pyrite-type NiSe2, gap: own, wavelength: 365, period: 100, width: 30, height: 150
functional: Meep, on r²SCAN
wire-grid polarizer extinction ratio at 365 nm: 25.9 dB
TM transmittance of the wire-grid polarizer at 365 nm: 66 %

Hf5C4N (Immm)
functional: Meep, on r²SCAN
wire-grid polarizer extinction ratio at 365 nm: 22.0 dB
TM transmittance of the wire-grid polarizer at 365 nm: 67 %

Sc7Ge2Te2 (Imm2), gap: HSE06, wavelength: 365, period: 100, width: 30, height: 150
functional: Meep, on PBEsol
wire-grid polarizer extinction ratio at 365 nm: 23.6 dB
TM transmittance of the wire-grid polarizer at 365 nm: 66 %

L12 CoPt3
functional: Meep, on r²SCAN
wire-grid polarizer extinction ratio at 365 nm: 27.5 dB
TM transmittance of the wire-grid polarizer at 365 nm: 71 %